First-principles data

## diamond cubic elemental silicon, zinc–fluorine defect pair (Zn_Si–F_i), charge +1, spin 1, about Cs symmetry, nucleus: Si with 4 Si at 2.34 to 2.36 Å, 6.81 Å from the atom with the most spin, mean of 2 alike
PBEsol on HSE06 geometries results
remark: the ground state is unsure; not fully relaxed; sensitive to the k-mesh
local spin population from Voronoi analysis: 0.030 electrons